r2SCAN+rVV10 run on Si dangling bond (three C back bonds) near the interface of SiO2 with the polar faces of 4H-SiC, 0.8 Å into the 4H-SiC from interface 1, the Si face, (0001), of 4H-SiC against SiO2, total charge 0, reaction: among the atoms of Si-H + H2S, a step that breaks Si-H and S-H and forms Si-H, Si-S and O-H (remark: one path at one site in one model; a more direct path may be much lower; not checked against measurements) finished: relative energy of the transition structure (zero: neutral passivated defect alone + gaseous H2S) = 1.74 eV